At the r2SCAN+rVV10 level, the etch step *NbO + *F → NbOF(g) (the Nb is an adatom, and takes F from the terrace) on Nb(110) with 3.3 F per nm² on its terrace (1.23 nm² cell) shows a Bader charge of the reacting F at the TS of -0.82 e. At the r2SCAN ΔSCF on HSE06 geometries level, an O atom (bonded to 1 Si at 1.67 Å and 2 Hf at 2.12 to 2.32 Å; 3.0 Å from the defect's centre; 0.5 Å into the monoclinic HfO2 from the interface) at an O vacancy (charge 0; 1.8 Å into the monoclinic HfO2 from the interface) in a stack of monoclinic HfO2(001)/amorphous SiO2 stack (remark: atoms' shifts narrowly missed their lab check; one small model of the interface) shows an O 1s binding energy shift with respect to the same atom without the defect of -0.05 eV.